Simulation summary

Si(100)-(2×1), with one H on each dimer atom, carrying the product of Si-H* + Ru(tmm)(CO)3 → Si-Ru(CO)3(tmm·H)*, reaction Ru(CO)3(tmm·H)* + H2 → RuH(CO)3* + tmm·H2, 1.18 nm² supercell, gas pressure 10 Pa
functional: transition-state theory on rev-vdW-DF2//r2SCAN+rVV10
remark: not checked against measurements; the precursor's own reaction is doubtful
log10 of the net rate per site in s⁻¹ at 150 °C, for this reaction in the absence of competing ones: -11.0
log10 of the net rate per site in s⁻¹ at 250 °C, for this reaction in the absence of competing ones: -8.2
log10 of the net rate per site in s⁻¹ at 350 °C, for this reaction in the absence of competing ones: -6.4
log10 of the net rate per site in s⁻¹ at 450 °C, for this reaction in the absence of competing ones: -5.0

clean Ru(0001), reaction RuO4 → RuO3* + O* at a full inhibitor layer of butyltrihydroxysilane (bound by Si(nBu)(OH)3 → SiC4H11O3* + ½ H2; 5.1 per nm²), in-plane cell area 1.57 nm²
functional: rev-vdW-DF2//r2SCAN+rVV10
remark: not checked against measurements; from a constrained structure, not a true saddle
apparent barrier (transition state vs. separated reactants): -2.36 eV
shift of the transition-state energy by the inhibitor, inhibited less uninhibited surface, each at its best site: 2.18 eV

W native oxide, modeled as a-WO<sub>3</sub> with 4.1 OH/nm², reaction C6H11O* + H2 → C6H12O + H* at a full inhibitor layer of 3-hexyne (bound by hexyne + H* → C6H11*; 2.7 per nm²), 1.46 nm² supercell, gas pressure 10 Pa
functional: transition-state theory on optB88-vdW//r2SCAN+rVV10
remark: r2SCAN+rVV10 missed its lab check on layers' densities and losses; one patch of a glass that a learned potential made
E<sub>a</sub>(from adsorbed state, 250 °C) in the Arrhenius rate law: 2.35 eV
base-10 logarithm of the unimolecular rate constant from the adsorbed state in s⁻¹ at 250 °C: -11.5
log10 of the backward rate constant (s⁻¹) at 250 °C: 1.6
log10 k in s⁻¹ for the product desorption step at 250 °C: 12.0
log10 of the reactive sticking probability at 250 °C: -25.0

bare TiN(100), reaction Ru(EtCp)2 → C14H17Ru* + H* (by C-H scission, on the surface's metal atoms; Ru(EtCp)2 = bis(ethylcyclopentadienyl)ruthenium) at a full inhibitor layer of 1-octanethiol (bound by OctSH → C8H17S* + ½ H2; 5.6 per nm²), less one molecule per cell,, 1.78 nm² cell, gas at 10 Pa
functional: transition-state theory on optB88-vdW//r2SCAN+rVV10
remark: not checked against measurements; from a constrained structure, not a true saddle; the reference layer relaxed to a lower form; with estimated vibrations
E<sub>a</sub>(from adsorbed state, 250 °C) in the Arrhenius rate law: 2.96 eV
base-10 logarithm of the unimolecular rate constant from the adsorbed state in s⁻¹ at 250 °C: -15.0
log10 of the reactive sticking probability at 250 °C: -26.7

non-crystalline Al<sub>2</sub>O<sub>3</sub> with 7.2 surface OH groups per square nanometer, reaction O-H* + MoCl5 → O-MoCl4* + HCl at a full inhibitor layer of 1,2-ethanedithiol (bound by ethanedithiol + OH* → C2H5S2* + H2O; 2.7 per nm²), in-plane cell area 1.11 nm²
functional: HSE06-D3(BJ)//r2SCAN+rVV10
remark: not checked against measurements; one patch of a glass that a learned potential made; the slab has a lower form
E(adsorbed products) − E(separated reactants): 0.04 eV

β-Si<sub>3</sub>N<sub>4</sub>(0001) slab with surface densities of 6.0 nm⁻² for Cl and 6.0 nm⁻² for NH, reaction Ru(tmm)(CO)3 → Ru(tmm)(CO)2* + CO (Ru(tmm)(CO)3 = tricarbonyl(trimethylenemethane)ruthenium), in-plane cell area 1.50 nm²
functional: r2SCAN+rVV10
Bader charge of the reacting Cl atom at the transition state: -0.79 e
Bader charge of the reacting Ru atom at the transition state: 0.83 e
Bader charge of the reacting C atom at the transition state: 1.16 e

amorphous Ta2O5 with 4.7 OH per nm², carrying the product of Mo(cht)(CO)3 → Mo(cht)(CO)2* + CO, reaction Mo(cht)(CO)2* + H2 → Mo(cht)(CO)2(H2) (which leaves the surface), 1.27 nm² cell
functional: HSE06-D3(BJ)//r2SCAN+rVV10
remark: not checked against measurements; one patch of a glass that a learned potential made; the slab has a lower form
transition-state energy relative to the adsorbed state: 0.82 eV
apparent barrier (transition state vs. separated reactants): 0.68 eV
E(adsorbed products) − E(separated reactants): 0.28 eV
ΔE<sub>rxn</sub> (separated reactants → separated products): 1.52 eV
byproduct desorption energy, E<sub>des</sub>: 1.23 eV

non-crystalline HfO<sub>2</sub> with 6.7 surface OH groups per square nanometer, tris(cyclopentadienyl)lanthanum adsorbed on a full inhibitor layer of butanethiol (bound by BuSH + OH* → C4H9S* + H2O; 3.3 per nm²), less one molecule per cell,, in-plane cell area 1.19 nm²
functional: optB88-vdW//r2SCAN+rVV10
remark: not checked against measurements; one patch of a glass that a learned potential made
ΔE<sub>ads</sub> for the molecularly adsorbed state (negative = stable): -1.68 eV

clean W(110), reaction C8H10N* + H2O → PhNMe2 + OH* at a full inhibitor layer of N,N-dimethylaniline (bound by PhNMe2 → C8H10N* + ½ H2; 2.0 per nm²), 1.48 nm² supercell, gas pressure 10 Pa
functional: transition-state theory on r2SCAN+rVV10
remark: this method missed its lab check on layers' densities and losses; a higher saddle may lie on the way; a lower path may exist; the loss may only thin the layer
log10 of the net rate per site in s⁻¹ at 150 °C, for this reaction in the absence of competing ones: -14.5
log10 of the net rate per site in s⁻¹ at 250 °C, for this reaction in the absence of competing ones: -10.2
log10 of the net rate per site in s⁻¹ at 350 °C, for this reaction in the absence of competing ones: -8.0
log10 of the net rate per site in s⁻¹ at 450 °C, for this reaction in the absence of competing ones: -6.7

disordered RuO<sub>2</sub> layer on Ru(0001), with 3.8 OH per nm² (a model of ruthenium's native oxide), reaction [C4H9S]* + HfCl4 → Cl* + [C4H9S]HfCl3 at a full inhibitor layer of butanethiol (bound by BuSH + OH* → C4H9S* + H2O; 3.8 per nm²), 1.57 nm² supercell, gas pressure 10 Pa
functional: transition-state theory on rev-vdW-DF2//r2SCAN+rVV10
remark: not checked against measurements; from a constrained structure, not a true saddle; its electronic state is in doubt; one patch of a glass that a learned potential made; with estimated vibrations
E<sub>a</sub>(from adsorbed state, 250 °C) in the Arrhenius rate law: 1.28 eV
base-10 logarithm of the unimolecular rate constant from the adsorbed state in s⁻¹ at 250 °C: 0.8
log10 of the reactive sticking probability at 250 °C: -10.5

amorphous MoO3 with 4.1 OH per nm² (a model of molybdenum's native oxide), bis(ethylbenzene)molybdenum adsorbed, 1.46 nm² cell
functional: optB88-vdW//r2SCAN+rVV10
remark: not checked against measurements; one patch of a glass that a learned potential made
ΔE<sub>ads</sub> for the molecularly adsorbed state (negative = stable): -2.80 eV

clean Cu(111), reaction Ta(NtBu)(NMe2)3 → C10H26N4Ta* + H* (by C-H scission; Ta(NtBu)(NMe2)3 = (tert-butylimido)tris(dimethylamido)tantalum), in-plane cell area 1.48 nm²
functional: RPBE//r2SCAN+rVV10
remark: r2SCAN+rVV10 missed its lab check on barriers
transition-state energy relative to the adsorbed state: 0.82 eV
apparent barrier (transition state vs. separated reactants): 2.36 eV